SnHfSSe3 in P3m1, #156 / TPSS / mean electron effective mass: 0.38 electron masses
Hf3ZrSe8 in C2/m, +1% biaxial strain in the (100) plane / PBE+D3(BJ) (remark: doubtful: the gap is so narrow that the bands may be inverted) / mean electron effective mass: 0.43 electron masses